Within DFT-LDA, a thin film exposing the (110) face of InAs (indium arsenide) (~9 Å thick, outermost As replaced by P) is found to have a theoretical bandgap energy of 0.8 eV.